{"formula": "zinc blende GaP", "sg": "F-43m, No. 216", "case": "Mo dopant on a Ga site (MoGa), minimum-energy configuration at every charge state", "xc": "DD-r²SCAN", "remark": "not checked against measurements", "isotropic elastic dipole in charge state -1 with the Fermi level at the VBM (positive for lattice expansion) [eV]": 0.7}